Computed values

Compound & Symmetry & Case & Functional & Remark & Result \\
\hline
adsorbate-free (-111) face of monoclinic-phase HfO2 & - & band of the Si-O stretch of O bonded to two Hf and Si (one mode per cell) at the reacting site after the step SiCl4 → SiCl3* + Cl*, 1.3 nm² cell & r2SCAN+rVV10 & such values missed their lab check in r2SCAN+rVV10; the product may have lower forms & harmonic normal-mode frequency 971 1/cm \\
Mo(110) with no preadsorbed species & - & band of the umbrella of CH3 bonded to three Mo (mixed with the antisymmetric deformation of CH3 bonded to three Mo; one mode per cell) at the reacting site after the step GaMe3 → GaMe2* + Me*, 1.1 nm² cell & rev-vdW-DF2 & not checked against measurements; the product may have lower forms & integrated IR absorption intensity per cell, polarised along the surface normal 8.7 km/mol \\
hydroxylated anatase TiO2(001), with 4.7 terminal OH per nm² & - & surface O atom (bonded to H and Ti, and to Mg of the adsorbate; donating an H bond to O; 0.3 Å below the adsorbate-free surface's top heavy atom; one of 2 alike) beside the adsorbed product of the step O-H* + MgCp2 → O-Mg(C5H5)* + CpH, coverage 0.78 per nm² & HSE06 ΔSCF on r2SCAN+rVV10 geometries & its lab check passed, but had no case like this; the real surface's full reconstruction is left out; the product may have lower forms & O 1s core ionization energy (relative to the vacuum level of the surface with no adsorbate, calibrated using one experimental peak) 536.55 eV; O 1s CLS relative to the substrate component 0.79 eV \\
IrO2 & P42/mnm & Sc migration by the vacancy mechanism, on Ir's site, paired with a vacancy of Ir & r²SCAN & this method missed its lab check & diffusion activation energy at constant vacancy concentration 4.81 eV \\
HI* dissociation into H* and I* on F-covered Ir(111) (13.6 F atoms nm⁻²) & - & 1.03 nm² cell & RPBE//rev-vdW-DF2 & any barrier to entering the layer is left out & transition-state energy relative to the gas-phase reactant -0.21 eV \\
β-Si3N4(0001) with 6.0 NH2 and 6.0 NH per nm² & - & etch step (*N)SiF3 + COF2(g) → *N(COF) + SiF4(g) (COF2 breaking the last Si-N back bond; once the site has reacted with 2 HF; the site also has a dative bond), 1.50 nm² cell & HSE06-D3(BJ)//r2SCAN+rVV10 & not checked against measurements; other bonds change too; the reference surface relaxed to a lower form & relative energy of the separated products (separated reactants = 0) -0.89 eV \\
one adsorbed Ti atom on a (111)-oriented Pt substrate compressed by 1.5% along both in-plane directions & - & - & r2SCAN+rVV10 & the program warned about an electronic state & nearest-neighbor Pt distance at the saddle point of the minimum-barrier hop 2.27 Å; saddle-point height over the outermost atom of the clean surface, lowest-energy hopping path 1.69 Å; Bader charge at the transition state of the lowest-barrier hop 1.47 e; absolute Hirshfeld spin moment of the adatom at the saddle point of the easiest hop 0.00 μB \\
low-cristobalite SiO2(101) with surface Si–CH3 species at an areal density of 4.9 nm⁻² & - & C atom (in CHF2; bonded to H and 2 F, and to C of the surface) of reacted CF2 (turned into CHF2 (with H from the slab, on C)), coverage 0.61 per nm² & HSE06 ΔSCF on r2SCAN+rVV10 geometries & not checked against measurements; other products may be lower & C 1s chemical shift referenced to the carbon atom bonded to 2 F in the free CF2 molecule -3.84 eV \\
clean β-Ga2O3(010) slab & - & C atom (in C4H10Al; bonded to 2 H, C and Al, and to Ga of the surface) of reacted AlEt3 (split into C4H10Al (on Ga and O) and C2H5 (on Ga)), coverage 0.73 per nm² & r2SCAN ΔSCF on r2SCAN+rVV10 geometries & its lab check passed, but had no case like this; the surface is metastable, as it has a lower form; other products may be lower & C 1s core ionization energy (relative to the vacuum level of the surface with no adsorbate, calibrated using one experimental peak) 290.60 eV \\
an O vacancy near the interface of orthorhombic HfO2(100) on amorphous SiO2 & - & 3.3 Å into the amorphous SiO2 from interface 2, at a site bonded to 2 Si & HSE & one site in one model; this method missed its lab check & isotropic part of the 29Si hyperfine tensor at the atom with the largest spin, charge state +1 -272.5 MHz \\
gaseous InEt2Cl & - & name: chlorodiethylindium & G0W0@ωB97X-D3(BJ)//ωB97X-D3(BJ) & not checked against measurements & binding energy of occupied level 14, counted from the highest, with levels of like energy grouped 24.7 eV \\
1T-hafnium disulfide & P-3m1, #164 & Ti at an interstitial site & r2SCAN+rVV10 with HSE06 band edges & a lower state may be missing; less sure for a partly filled d or f shell & (+1/+2) CTL above the VBM 1.47 eV; (+1/+2) CTL below the CBM 0.39 eV \\
HZO & Pc, #7 & La-on-Hf substitution next to an O-site vacancy, polar orthorhombic phase, Hf and Zr in alternate (001) planes, charge -2, spin 1/2, on the O site with 2 Hf and 1 Zr at a mean 2.11 Å, about C1 symmetry, nucleus: Zr with 7 O at 2.00 to 2.29 Å, with the most spin & HSE & hardly checked against measurements for such a metal; much of the isotropic part may be the PAW potential's error; the isotropic part is numerically unsure by about 3 MHz; the orbital term is left out, and may be large; the isotropic part lacks core polarization & A(⁹¹Zr) principal value (smallest in magnitude) 4.28 MHz; intermediate-magnitude principal value of the ⁹¹Zr hyperfine tensor 33.8 MHz; largest-magnitude principal value of the ⁹¹Zr hyperfine tensor 37.5 MHz \\
cobalt aluminide & Pm-3m, #221 & in tension along [221], other stresses relaxed & r²SCAN & run without spin, though a magnetic state lies lower at the highest stress; past the first instability in r2SCAN & true axial stress σt under 17.5% tensile strain 33.1 GPa; true axial stress σt under 20% tensile strain 34.0 GPa; true axial stress σt under 22.5% tensile strain 34.4 GPa; true axial stress σt under 25% tensile strain 34.5 GPa; true axial stress σt under 27.5% tensile strain 34.2 GPa; true axial stress σt under 30% tensile strain 33.6 GPa \\
bilayer of WSiGeN4 (N-Si-N-W-N-Ge-N from the bottom) on MoSi2N4 in AbBcBbA BaAcAaB stacking & - & sites lettered from the bottom, anions in capitals, strained to a common lattice & DFT-LDA & not checked against measurements & d_int (distance between the layers' facing atomic planes) 2.829 Å; electrostatic potential step Δφ across the slab (vacuum above minus below) -543.2 mV; interlayer C-mode frequency (rigid-layer approximation) 24.0 1/cm; ω_LBM (rigid layers) 29.0 1/cm \\
reaction 1/4 [CuCl]4(g) + 1/4 B2H6(g) → Cu(s) + 1/2 BHCl2(g) + 1/2 H2(g) & - & - & r2SCAN+rVV10//rev-vdW-DF2 & this method missed its lab check, putting depositions too far uphill & ΔEel for the reaction -0.58 eV; reaction free energy ΔG(T = 200 °C, pi = 1 bar for each gas) -0.89 eV; reaction free energy ΔG(T = 300 °C, pi = 1 bar for each gas) -0.94 eV; reaction free energy ΔG(T = 400 °C, pi = 1 bar for each gas) -0.99 eV \\
magnesium oxide & - & B-on-Mg substitution next to a Sc-on-Mg substitution, charge +1, spin 1/2, about Cs symmetry, nucleus: O with 5 Mg at 1.97 to 2.05 Å, 2.77 Å from the atom with the most spin & r2SCAN on HSE06 geometries & in a test radical the isotropic part was over 25% off the all-electron value & ¹⁷O Fermi contact term -42.2 MHz; anisotropic part b of the ¹⁷O hyperfine interaction (A∥ = a_iso + 2b) -4.84 MHz \\
atomic fluorine adsorbed on rhodium (100) & - & - & rev-vdW-DF2 & this method missed its lab check on binding energies & harmonic free energy of adsorption at 10 Pa and 200 °C -3.03 eV; harmonic free energy of adsorption at 10 Pa and 300 °C -2.82 eV; harmonic free energy of adsorption at 10 Pa and 400 °C -2.62 eV \\
P42/nmc tetragonal ZrO2 containing 6.25% yttrium and 6.25% vanadium on the metal sites & - & stress-free, one quasi-random Zr28Y2V2O64 cell & r²SCAN & the same calculation in r2SCAN+rVV10 missed its lab check & mean static dielectric constant at fixed strain 39.7; lowest principal static dielectric constant at constant strain 22.9; intermediate principal static dielectric constant (strain-clamped) 45.8; largest principal static relative permittivity ε^S 50.5 \\
wurtzite AlN with 8.33% Zn and 8.33% Zr on the cation sublattice & - & (0001) film at 0% biaxial strain, one quasi-random Al40Zn4Zr4N48 cell, lowest unconstrained path found for polarization reversal in 48 formula units & HSE06 on r2SCAN+rVV10 geometries & - & calculated energy gap (at the transition state) 3.25 eV \\
Ti-alloyed polar Pca2₁ Hf0.5Zr0.5O2 with Ti on 12.5% of cation sites & - & (111) film at -2% biaxial strain, one quasi-random Hf14Zr14Ti4O64 cell, uniform polarization reversal with oxygen crossing the cation planes, through Pbcm & GGA-PBEsol & the same calculation in r2SCAN+rVV10 missed its lab check; real films switch at far lower fields & forward-switching intrinsic Ec, from the steepest gradient of the energy–polarization path 13.4 MV/cm; intrinsic coercive field from the maximum slope of the switching path, backward 12.9 MV/cm \\
amorphous gallium-zinc oxide (2:1 Ga:Zn) & - & Ga atom (bonded to 4 O at 1.80 to 1.92 Å), defect-free, quenched sample 8 & r2SCAN with semicore states & such values missed their lab check; a learned potential made the glass & ⁷¹Ga quadrupolar coupling constant C_Q 32.1 MHz \\
GaAlAs2:Zn (P-4m2, 12.5% of Al sites, [Zn] = 1.4×10²¹ cm⁻³) & - & ordered alloy, periodic array of neutral dopants, at the undoped r2SCAN lattice, no spin-orbit coupling & r²SCAN & not checked against measurements & energy of the zone-centre electron valley measured from the conduction-band edge, without doping 0.074 eV; change in Γ-valley energy upon doping, measured from the conduction band edge -0.017 eV; Γ→M conduction valley energy at fraction 0.94 relative to the conduction band edge (undoped host) 0.303 eV; Δ(E_valley − E_CBM) on doping for the conduction valley at fraction 0.94 from Γ toward M 0.041 eV \\
the reaction NiCp(NO)(g) + 5/2 SiH2I2(g) → NiSi(s) + cyclo[CH(SiI3)CHCHCHCH](g) + 1/2 SiI2(g) + 1/2 I2(g) + NH3(g) + H2O(g) & - & - & CCSD(T) with measured sublimation enthalpies and rev-vdW-DF2's formation energy of the solid & - & enthalpy of reaction at 298 K -3.26 eV \\